DFT results

Crystal	Space group	System	Theory	Result
NbTa₃As₃P	C2, no. 5	(001) in-plane biaxial strain of +2.4%	PET-MAD-S 1.6+D3(BJ) (machine-learned potential)	total energy per atom referenced to zero strain 21.77 meV per atom; avg. in-plane stress (+ = tension) 8.297 GPa
Sn₇C	Cm, no. 8	-	DFT-PBEsol	theoretical VBM–CBM gap 0.00 eV
NbRuN₂	P3m1, no. 156	-	AM05	average DOS within approximately ±0.2 eV of the Fermi level 0.416 states/eV per atom
wurtzite InN	P63mc	-0.75% biaxial strain in the (10-10) plane	DFT-PBEsol	wavenumber of the lowest-lying optical phonon at the Brillouin zone centre (negative if imaginary) 82.67 cm^-1